## Sc$_6$Cu$_5$Zn [#65]
PBEsol results
mean atomic volume: 16.8 Å3/atom

## CuIn$_2$ [#225]
MS-PBEl results
mean atomic volume: 20.8 Å3/atom

## Ti$_3$VN$_4$ [#65], neutral vanadium on the titanium site (site 1 of 2), 32-atom cell
r2SCAN results
density of electronic states g(E) within roughly 0.4 eV on either side of the Fermi level: 0.514 states/eV per atom

## Hf$_2$CuSi$_4$(001) surface [#63], 9.1 Å film
HISS results
calculated electronic band gap: 0.00 eV

## Y$_3$PtPd$_2$Sn$_3$ [#157], Pd$_{\mathrm{Y}}^{0}$ center, 27-atom cell
HSE06 results
density of electronic states g(E) within roughly 0.4 eV on either side of the Fermi level: 0.388 states/eV per atom

## SrSn4 [Cmcm], (110) surface, 18.3 Å film
EV93 results
work function: 2.91 eV

## CaMgAsO$_4$F [#15], Sn$_{\mathrm{As}}$ center, 1 in 4
HSE06 results
calculated widest DOS gap near the Fermi level E$_F$: 3.067 eV
calculated gap between the highest occupied and lowest unoccupied levels: 2.542 eV
total spin moment per cell: 1 μB
max. atomic spin moment m$_s$: 0.478 μB

## Ti$_6$Al$_2$C [#225]
LDA results
remark: doubtful: it includes the strain energy of another functional's geometry
formation enthalpy: -0.44 eV per atom

## wurtzite AlN [P63mc], Cl substituting for N, 1 in 36
r2SCANh results
calculated widest DOS gap near the Fermi level E$_F$: 4.938 eV
measured: undoped AlN (wurtzite, P63mc): band gap 6.2 eV (300 K, direct)

## CsRb$_2$Ag$_3$AsP [#160]
LDA results
mean atomic volume: 27.3 Å3/atom

## Sr$_2$ZnO$_2$I$_2$ [#139]
HSE06+D3 results
calculated smallest valence-to-conduction band gap at the same k-point: 4.011 eV

## CuMn$_2$Sn$_2$ [#51]
r2SCAN results
formation enthalpy: 0.00 eV per atom

## YSc2Hf3C5N [P1]
TM results
remark: doubtful: it includes the strain energy of another functional's geometry
formation enthalpy: -0.89 eV per atom

## Mg$_2$Rh$_6$C(111) surface [#225], 13.6 Å film
vdW-DF2 results
density of electronic states g(E) within roughly 0.2 eV on either side of the Fermi level: 0.797 states/eV per atom

## ordered SrMg$_{0.5}$Zn$_{0.5}$(110) surface [#225], 8.4 Å film
r2SCAN results
work function: 2.89 eV

## Nb$_7$Rh [#166], H$_{\mathrm{i}}^{0}$ center, 32-atom cell, Nb-rich
r2SCAN results
E$_{form}$: -0.21 eV

## Ti$_3$In, film with its surfaces parallel to the (001) planes, about 10 Å thick ({10-10} on the underlying hexagonal axes), with Al for the outermost In
MS1 results
work function: 4.00 eV

## Ti$_2$NbC$_2$N(100) surface [#107], 9.2 Å film
PET-OMat-S (machine-learned potential) results
E$_{surf}$: 2.89 J/m^2

## Hf$_4$AlP [#124]
PBEsol results
density of electronic states g(E) within roughly 0.4 eV on either side of the Fermi level: 0.627 states/eV per atom
G$_{VRH}$: 86.02 GPa
aggregate Young's modulus Y (VRH): 213.5 GPa
stiffness matrix element C11: 220.5 GPa
stiffness matrix element C12: 99.76 GPa
stiffness matrix element C13: 87.77 GPa

## TiTaNbMo6 [P312]
r2SCAN+rVV10 results
remark: doubtful: it includes the strain energy of another functional's geometry
enthalpy of mixing ΔH$_{mix}$ from the P$\bar{3}$1m end members TiTa$_2$Mo$_6$ and TiNb$_2$Mo$_6$: 0.204 meV atom⁻¹

## ordered In$_{0.5}$Ga$_{0.5}$As [#121], Ge$_{\mathrm{In}}$ center (site 1 of 2), 1 in 8
LDA results
remark: doubtful: it includes the strain energy of another functional's geometry
energy of substitution: 0.95 eV

## MgCdPbHgSe$_4$ [#82]
HSE06 results
calculated electronic band gap: 1.65 eV

## CoPtNi$_2$ [#119]
r2SCAN results
remark: doubtful
density of electronic states g(E) within roughly 0.2 eV on either side of the Fermi level: 0.998 states/eV per atom
average Fermi velocity: 2.898 10⁵ m/s

## Sr2PdCuAs2 [P-6m2], (11-20) surface, 4.2 Å film
r2SCAN results
average nearest-neighbor distance ⟨d$_{NN}$⟩: 2.546 Å
film thickness t from the outermost nuclear positions: 2.057 Å
minimum nearest-neighbour distance: 2.295 Å